{"compound": "NaMnSi2O6 clinopyroxene(001)", "system": "10.4 Å slab", "method": "GGA-PBEsol", "magnetic moment per atom [μB per atom]": 0.40}
{"compound": "Pd3As", "space_group": "P1", "method": "r2SCAN+SOC", "density of states N(E) averaged over approximately E_F ± 0.4 eV [states/eV per atom]": 0.412}
{"compound": "YZnRhGe2", "space_group": "I-4m2", "system": "(100) surface, 8.0 Å film", "method": "AM05", "calculated E_gap [eV]": 0.00}
{"compound": "Sc4Ru2NiGa", "space_group": "#166", "system": "substitutional titanium on the scandium site (Ti_Sc) (next to 3 Ga, 1 Ni, 4 Ru and 6 Sc), 1-in-16 replacement", "method": "r²SCAN", "a-axis length [Å]": 4.532, "lattice parameter c [Å]": 22.28, "⟨d⟩ from the doped site to its 14 NNs [Å]": 2.934, "atomic volume change ΔΩ/Ω_0 [%]": -0.847}
{"compound": "BeZnSe2", "space_group": "#33", "system": "substitutional bismuth on the selenium site (Bi_Se) (site 1 of 2), 1-in-16 replacement", "method": "r2SCAN+D3(BJ)", "total magnetization of the cell [μ_B]": 1, "largest local spin magnetic moment μ_spin [μ_B]": 0.184}
{"compound": "Ga3Al2P3Sb2", "space_group": "#160", "system": "substitutional germanium on the aluminum site (Ge_Al) (next to 4 P), Ge doping level: 25%", "method": "r²SCAN", "a-axis length [Å]": 4.097, "lattice parameter c [Å]": 49.25, "⟨d⟩ from the doped site to its 4 NNs [Å]": 2.409, "atomic volume change ΔΩ/Ω_0 [%]": 0.796}
{"compound": "Ca2CdBi2(010)", "space_group": "#36", "system": "17.5 Å slab", "method": "r²SCAN", "IP [eV]": 3.22}
{"compound": "YScN2(001)", "space_group": "#141", "system": "7.0 Å slab", "method": "DFT-LDA", "E_surf [J m-2]": 1.33}
{"compound": "Cu2CdSiS2Se2", "space_group": "C2", "system": "Sb substituting for Cd, 1 in 4", "method": "r²SCAN", "remark": "doubtful: the moment doesn't fit the electron count, so bands are partly filled on this k-mesh", "total magnetization of the cell [μ_B]": 0.778, "largest local spin magnetic moment μ_spin [μ_B]": 0.258}
{"compound": "SrSnS2", "space_group": "#11", "method": "vdW-DF-cx", "remark": "doubtful: it includes the strain energy of another functional's geometry", "E_form [eV atom⁻¹]": -1.44}
{"compound": "NiPS", "space_group": "P21/c", "system": "(100) surface, 11.0 Å film", "method": "r²SCAN", "density of states N(E) averaged over approximately E_F ± 0.2 eV [states/eV per atom]": 0.645}
{"compound": "K2NaTlI4", "space_group": "#10", "system": "neutral interstitial oxygen (O_i), 32-atom simulation cell, with respect to the elemental phases", "method": "r²SCAN", "ΔE_f [eV]": 0.45}
{"compound": "Cu3AsS4", "space_group": "#215", "method": "rev-vdW-DF2", "density of states N(E) averaged over approximately E_F ± 0.4 eV [states/eV per atom]": 0.468}
{"compound": "Hf2NbCr2N5", "space_group": "#160", "system": "substitutional carbon on the nitrogen site (C_N) (next to 3 Hf and 3 Nb), 1-in-20 replacement", "method": "r²SCAN", "a-axis length [Å]": 3.107, "lattice parameter c [Å]": 37.61, "⟨d⟩ from the doped site to its 6 NNs [Å]": 2.156, "atomic volume change ΔΩ/Ω_0 [%]": 0.367}
{"compound": "ZrIrPdAl", "space_group": "#216", "method": "DFT-LDA", "density of states N(E) averaged over approximately E_F ± 0.2 eV [states/eV per atom]": 0.579, "⟨v_F⟩ [10⁵ m/s]": 4.470}
{"compound": "Nb4Se7S", "space_group": "P3m1", "method": "HSE12", "calculated E_gap [eV]": 0.00}
{"compound": "Sc2TeS(11-20)", "space_group": "#160", "system": "7.5 Å slab", "method": "WC", "remark": "doubtful", "E_vac − E_F [eV]": 3.49}
{"compound": "W3MoCu2Al10", "space_group": "#123", "system": "substitutional lead on the aluminum site (Pb_Al) (next to 6 Al, 2 Cu, 1 Mo and 3 W), 1-in-20 replacement", "method": "r²SCAN", "a-axis length [Å]": 5.356, "lattice parameter c [Å]": 8.255, "⟨d⟩ from the doped site to its 12 NNs [Å]": 2.856, "atomic volume change ΔΩ/Ω_0 [%]": 2.203}
{"compound": "Sn4Hg2Se3Te3", "space_group": "#6", "method": "r²SCAN", "directionally averaged hole effective mass (harmonic mean) [mₑ]": 1.163, "median optical transition energy E_med [eV]": 2.197}
{"compound": "B3AlNAsP2", "space_group": "Pm", "method": "GGA-PBEsol", "calculated E_gap [eV]": 0.15}
{"compound": "Ta2GaC", "space_group": "R3m", "method": "DFT-LDA", "remark": "doubtful: it includes the strain energy of another functional's geometry", "E_form [eV atom⁻¹]": -0.57}
{"compound": "YbPd2Si", "system": "(010) film, about 10 Å thick", "method": "r²SCAN", "E_vac − E_F [eV]": 3.86}
{"compound": "MnPtCu2", "space_group": "I4/mmm", "system": "(100) surface, 7.4 Å film", "method": "PET-OMat-S (machine-learned potential)", "E_surf [J m-2]": 1.70}
{"compound": "GdO2", "space_group": "C2/m", "system": "(010) surface, 3.9 Å film", "method": "r²SCAN", "E_surf [J m-2]": 1.20}